First-principles data

Q: What does RPBE give for the fcc Rh(111) / about 5 Å of melt-quenched TaN / fcc Rh(111) junction (the lowest in energy of 3 small samples, listed from the bottom up, close-packed rows parallel, the two leads aligned) (remark: the same calculation in r2SCAN missed its lab check; a learned potential made the glass)?
A: The rigid work of separation at the weakest rigid cut is 2.91 J m⁻², the work of separation with relaxation, at the weakest rigid cut is 2.74 J m⁻², the rigid work of separation between the lower Rh and the TaN is 4.86 J m⁻² and the unrelaxed separation work between the TaN and the overlying Rh is 4.16 J m⁻².